rev-vdW-DF2 predicts that the reaction Ru(dmbd)(CO)3* + O* → Ru(CH3C(CH)C(CH2)CH3)(CO)3* + OH* on Ru(0001) precovered with 5.0 O per nm² (1.59 nm² cell, dmbd: 2,3-dimethylbutadiene) (remark: this method missed its lab check on clean surfaces' barriers) has an activation barrier from the separately adsorbed reactants of 1.50 eV. optB88-vdW//rev-vdW-DF2 gives the reaction Mo(Cp)* + O* → Mo* + cyclo[CH(O)CHCHCHCH]* on Mo(111) (remark: the same calculation in rev-vdW-DF2 missed its lab check; a lower path, on which other bonds change too, may exist; only an estimate, as no saddle converged) an activation barrier from the separately adsorbed reactants of 3.33 eV.